Computed values

interstitial O near the interface of nitrided SiO2 on Si(110), 0.4 Å into the amorphous SiO2 from interface 2, bonded to 2 Si at charge 0, Fermi level at the VBM of Si, against O2 molecules / HSE06 (remark: one site in one model; the defect moves or rebonds away from this site; not checked against measurements) / formation energy (charge 0) -3.83 eV